{"formula": "hexagonal gallium nitride", "case": "complex of a Cd-for-Ga substitution and an In-for-Ga substitution, charge +1, spin 1, about C1 symmetry, nucleus: N with 3 Ga at 1.93 to 1.95 Å and 1 Cd at 2.20 Å, 3.54 Å from the atom with the most spin", "xc": "HSE", "nitrogen-14 hyperfine interaction tensor eigenvalue closest to zero [MHz]": -2.01, "nitrogen-14 hyperfine interaction tensor eigenvalue with the middle absolute value [MHz]": -3.27, "principal ¹⁴N hyperfine coupling constant of largest magnitude [MHz]": 26.8, "core-polarization contribution to the ¹⁴N isotropic hyperfine coupling constant [MHz]": -10.7}